Calculated properties

compound  case  theory  remark  excess specific resistance relative to the clean boundary [fΩ m²]  specific resistance [fΩ m²]  mean electron reflection probability [%]  Landauer conductance divided by cross-sectional area [×10¹⁵ S/m²]
Ru at the Σ17 (410)[001] symmetric tilt grain boundary in fcc Cu  substituting for Cu, 1.26 solute atoms per nm²  PBEsol + Landauer transport  the same calculation in r2SCAN missed its lab check on pure metals' clean boundaries; what a magnetic solute adds depends strongly on the functional; the functionals differ on the solute's moment; may not be converged; its magnetic state is unsure  0.174  0.302  25.6  0.8475
Cl at the Σ5 (310)[001] symmetric tilt grain boundary in bcc W  substituting for W, 6.3 solute atoms per nm²  PBEsol + Landauer transport  the same calculation in r2SCAN missed its lab check on pure metals' clean boundaries; the solute changed the boundary's structure; may not be converged  0.92  1.95  65.0  0.3329
Mg impurity at the fcc Rh Σ9 (221)[1-10] symmetric tilt GB  substitutional at Rh site, 4.62 solute atoms/nm²  LAK + Landauer transport  the same calculation in r2SCAN missed its lab check on pure metals' clean boundaries; may not be converged  0.262  0.659  60.0  0.9107
Mn at the Σ17 (530)[001] symmetric tilt grain boundary in bcc Mo  substituting for Mo, 3.46 solute atoms per nm²  LDA + Landauer transport  the same calculation in r2SCAN missed its lab check on pure metals' clean boundaries; what a magnetic solute adds depends strongly on the functional; the functionals differ on the solute's moment; may not be converged; its magnetic state is unsure  -0.056  0.737  48.0  0.6512